Calculated properties

A slab model of the (11-20) surface of Co3Cu (~7 Å thick ({110} of the parent cubic lattice), outermost Cu replaced by Pt) was studied in HSE06, where its magnetic moment equals 1.49 μ_B/atom.

Sn2MnTe4(100) surface (No. 12) (20.3 Å thick film) was studied in HSE12, where its magnetic moment equals 0.62 μ_B/atom.